Computed values

Crystal & Symmetry & Theory & Remark & PdNb$_2$Se$_6$–PdNb$_2$Te$_6$ mixing energy (C2/m endmembers as reference) [meV/atom] \\
\hline
PdNb$_2$TeSe$_5$ & Cm & rev-vdW-DF2 & doubtful: it includes the strain energy of another functional's geometry & -1.416 \\